Simulation summary

Q: What does LDA give for hexagonal ZrO(10-11) surface (7.8-Å-thick slab)?
A: The mean density of states in a window of roughly ±0.2 eV centred on E_F is 0.381 states/eV per atom.

Q: What does r2SCAN+D3(BJ)-ATM give for the (100) surface of Ag2CuInS4 in I-4 (8.4 Å film)?
A: The mean density of states in a window of roughly ±0.2 eV centred on E_F is 0.424 states/eV per atom.

Q: What does LDA give for neutral Sr on the Zn site (Sr(Zn)) (4-fold site) in SnZn3Sr2Ge4 in #115 (30-atom supercell, referenced to the pure elements) (remark: doubtful: it includes the strain energy of another functional's geometry)?
A: The defect formation enthalpy ΔH_f is -0.68 eV.

Q: What does rVV10 give for a 2D sheet of Mo2WTa2S10 in #8 (1-layer slab)?
A: The formation energy per atom is -0.93 eV/atom.

Task: estimate the HISS result for La4SbSe2S(110) surface in #74 (15.2-Å-thick slab) (remark: doubtful: it includes the strain energy of another functional's geometry).
Answer: surface energy per unit area 0.51 J/m²

Task: estimate the r²SCAN result for BiTi2Hf2Sb in #107.
Answer: V/N 20.7 Å³ per atom

Task: estimate the PBEsol result for a (110)-oriented slab of ScRbCs2F6 (approximately 13 Å thick, indexed in the unit cell of the ordered structure).
Answer: IP 7.10 eV

Task: estimate the r²SCAN result for a neutral Bi monovacancy (V(Bi)) in Bi2CaO6 in #136 (calculated in a cell of 36 atoms).
Answer: total magnetic moment per cell 5 Bohr magnetons and max. atomic spin moment m_s 0.878 Bohr magnetons

Q: What does HISS give for PdCs2Se2 in #55 (remark: doubtful)?
A: The reciprocal of the direction-averaged inverse hole effective mass is 1.749 mₑ.

Q: What does HSEsol give for Ru2WV3(010) surface in #65 (6.4-Å-thick slab)?
A: The work function is 4.97 eV.

Q: What does sX-LDA give for Nb on the vanadium site (Nb(V)) in tetragonal scheelite VBiO4 in #88 (substitution level 1/4)?
A: The calculated width of the largest electronic gap close to E_F is 3.240 eV and the calculated energy gap between occupied and unoccupied states is 3.240 eV.

Q: What does vdW-DF3-opt2 give for a neutral Sb monovacancy (V(Sb)) (site 2 of 7) in AlGa7AsSb7 in #160 (48-atom supercell, referenced to the pure elements) (remark: doubtful: it includes the strain energy of another functional's geometry)?
A: The defect formation enthalpy ΔH_f is 2.07 eV.

Task: estimate the PBEsol result for neutral Pt on the Ir site (Pt(Ir)) in Pt7Ir in #225 (Ir-rich environment, 32 atoms per supercell) (remark: doubtful).
Answer: defect formation enthalpy ΔH_f -0.52 eV

Task: estimate the HISS result for Ga4BAs4Sb(11-20) surface in #160 (7.9-Å-thick slab).
Answer: IP 5.48 eV

Task: estimate the PBEsol result for Na2CN2 in #12.
Answer: calculated VBM–CBM gap 3.12 eV

Q: What does PBEsol give for Mg on the Ta site (Mg(Ta)) in CuAl2-type NiTa2 in #140 (substitution level 1/16)?
A: The ΔE_sub is 1.19 eV.

Q: What does r2SCAN+D3(BJ)+SOC give for RuNbGe(11-20) surface in #187 (4.2-Å-thick slab) (remark: doubtful)?
A: The mean density of states in a window of roughly ±0.2 eV centred on E_F is 0.819 states/eV per atom.

Task: estimate the r²SCAN result for a neutral Ga vacancy in PdGaF6 in P-1 (32-atom cell).
Answer: mean density of states in a window of roughly ±0.4 eV centred on E_F 0.271 states/eV per atom

Q: What does MACE-MPA-0 (machine-learned potential) give for neutral Ba on the In site (Ba(In)) in In4Ba9N in #2 (28-atom supercell, referenced to the pure elements)?
A: The defect formation enthalpy ΔH_f is 1.25 eV.

Q: What does r²SCAN give for W on the Nb site (W(Nb)) in CuNi9Nb2 in #123 (substitution level 1/8)?
A: The mean density of states in a window of roughly ±0.4 eV centred on E_F is 0.618 states/eV per atom.

Q: What does PBEsol give for Te on the Se site (Te(Se)) in cubic ZnSe (substitution level 1/16)?
A: The ΔE_sub is 0.67 eV.

Task: estimate the r²SCAN result for the (100) surface of Ta3Mo in I4/mmm (9.2 Å film).
Answer: average nearest-neighbour interatomic distance 2.717 Å, extent of the slab's atomic coordinates along the surface normal 6.957 Å and minimum interatomic distance 2.660 Å

Q: What does HSE06 give for a (001) film of ScTiIr (about 8 Å thick (on the ordered crystal's own axes), with Zr for the outermost Sc)?
A: The work function is 3.28 eV.

Q: What does HSE06 give for CuSr2(100) surface in #140 (11.4-Å-thick slab) (remark: doubtful: the cells may differ in a second way, such as a distortion that only some of them made, so their differences needn't come from the stated change)?
A: The work function is 2.45 eV.

Q: What does SevenNet-0 (machine-learned potential) give for a neutral O monovacancy (V(O)) (site 2 of 2) in RhIrLa2P2O2 in #115 (32-atom supercell, referenced to the pure elements)?
A: The defect formation enthalpy ΔH_f is 4.50 eV.

Task: estimate the PBEsol+DMFT result for NiBaO3 in #186.
Answer: largest lasting magnetic moment of any d shell in the paramagnetic regime 0.019 Bohr magnetons and highest instantaneous on-site magnetic moment of the d electrons 1.181 Bohr magnetons

Task: estimate the HISS result for NdZnAsO in P4/nmm.
Answer: magnetization M 0.75 μ_B/atom

Task: estimate the HSE06 result for a neutral Na monovacancy (V(Na)) in Ga2Na2SSe3 in #5 (calculated in a cell of 48 atoms).
Answer: calculated width of the largest electronic gap close to E_F 3.026 eV and calculated energy gap between occupied and unoccupied states 0.000 eV

Task: estimate the HSE06+D3 result for a sheet of Sn2PtS4Se2 in Cm (1 layer) (remark: doubtful).
Answer: E_vac − E_CBM 4.57 eV

Task: estimate the MACE-MPA-0 (machine-learned potential) result for ZnMgGe4O10 in #5.
Answer: formation energy per atom -1.90 eV/atom

Task: estimate the r2SCAN+rVV10 result for the (10-10) surface of Ni2Cu7 in P-31m (11.2 Å film).
Answer: surface energy per unit area 2.44 J/m²

Task: estimate the vdW-DF3-opt2 result for Ca2SrTe3(001) surface in #71 (6.8-Å-thick slab).
Answer: E_vac − E_CBM 3.51 eV